PbZn2O3 (Immm), at 2.5 GPa; GGA-PBEsol; calculated energy gap: 1.62 eV
aluminum orthovanadate (I41/amd), on the lattice of ScVO4; N12-SX; calculated energy gap: 4.11 eV
MoClI3 (P63mc), on the lattice of HfClI3; GW (G0W0 from r2SCAN); calculated energy gap: 2.77 eV
Zr3TaC2 (Pm); r²SCAN; calculated energy gap: 0.00 eV
FePSe (P21/c), +0.75% uniaxial strain along [001]; B1WC; calculated energy gap: 1.23 eV
Ti2Nb3Ru5 (P4/mmm), at 5 GPa; r2SCAN+SOC; calculated energy gap: 0.00 eV
SrCa4Bi2O2 (Pmm2); HSE; calculated energy gap: 1.19 eV
Ta4ZnPbC2 (P-6m2); mBEEF; calculated energy gap: 0.00 eV
TlAuSe (Cmcm), on the lattice of KAuSe; HSEsol; calculated energy gap: 0.78 eV
W2Ru7Pt (P3m1); PBEsol+SOC; calculated energy gap: 0.00 eV
Cd4MnSe4Te (I-4); TM; calculated energy gap: 0.62 eV
krypton (Fm-3m), at 6 GPa; HSE06+D3; calculated energy gap: 9.17 eV [experiment: Kr (solid) at ambient pressure: band gap 11.6 eV (between occupied and unoccupied single-particle bands)]
IrCoGa2 (P4/mmm); TASK; calculated energy gap: 0.00 eV
Ba2GeS3 (C2/c), on the lattice of Sr2GeS3; HSE03; calculated energy gap: 2.06 eV
Cs2NiTeO6 (P-3m1); DD-RSH-CAM; calculated energy gap: 5.08 eV
TaMo4S6Se4 (P3m1); BEEF-vdW; calculated energy gap: 0.00 eV
BaNiPdP4 (I-4m2), -1.5% uniaxial strain along [100]; rev-vdW-DF2; calculated energy gap: 0.00 eV
NbWNi2Rh2 (Imm2); HSE; calculated energy gap: 0.00 eV
Ca3CrN3 (Cmcm); PBEsol+DMFT; calculated energy gap: 0.00 eV
AuZn3 (Pmm2); HSE; calculated energy gap: 0.00 eV [experiment: AuZn3 (primitive cubic, Pm-3n): band gap 0 eV (a metal, no gap)]
PdSnS2Te (C2/m); HSE; calculated energy gap: 1.63 eV
dicobalt boride (I4/mcm), +1% uniaxial strain along [110]; r²SCAN; calculated energy gap: 0.00 eV [experiment: unstrained Co2B (I4/mcm): band gap 0 eV (a metal, no gap)]
Ca3AlN3 (Cmcm), on the lattice of Ca3MnN3; HSE; calculated energy gap: 1.26 eV
Zr2Pt2Te3Se5 (Pm); HSE; calculated energy gap: 0.00 eV